Computed values

optB88-vdW//rev-vdW-DF2 gives AlH(Me-amd) adsorbed on Ru(0001) (Me-amd: N,N'-dimethylacetamidinate) (remark: the same calculation in rev-vdW-DF2 missed its lab check) a formation energy w.r.t. Al(s) + CH4(g) + NH3(g) + H2(g) of 0.80 eV.